Simulation summary

Task: estimate the HSE06+D3 result for H1 Rh1 S2 in Pmn2_1, orthorhombic (-0.8% equibiaxial strain in (010)).
Answer: computed band gap 1.47 eV

Q: What does r²SCAN give for Fe1 Nb8 in Fmmm, orthorhombic (at p = 2 GPa)?
A: The lattice constant a is 4.555 Å, the lattice constant b is 9.756 Å, the lattice constant c is 13.70 Å, the density is 8.719 g/cm³, the mean distance to the nearest neighbour is 2.732 Å and the shortest distance from Fe to its first shell of neighbours is 2.734 Å.

Q: What does mBEEF give for C16H6Cl2N4 in P2_1/c, monoclinic (at p = 2 GPa)?
A: The mean electron effective mass is 2.09 electron masses.

Task: estimate the PET-MAD-S 1.6 (machine-learned potential) result for Al6 Ta1 W2 in C222, orthorhombic.
Answer: volume 15.5 Å³ per atom

Task: estimate the SevenNet-l3i5 (machine-learned potential) result for Mg1 Mn2 Pt9 in P4/mmm, tetragonal.
Answer: lowest optical phonon at the zone centre (negative if imaginary) 61.10 cm⁻¹

Q: What does PET-OMat-S (machine-learned potential) give for In2 Mg1 Se4 in P-42m, tetragonal?
A: The volume is 29.6 Å³ per atom.

Q: What does r²SCAN give for AgAlTe2 in Cm?
A: The density of states within about 0.4 eV of the Fermi level is 0.132 states/eV per atom and the energy relative to the I-42d order is 127.0 meV/atom.

Task: estimate the r2SCAN+D4 result for C4H7BrINTe2 in Cc, monoclinic.
Answer: mean electron effective mass 2.22 electron masses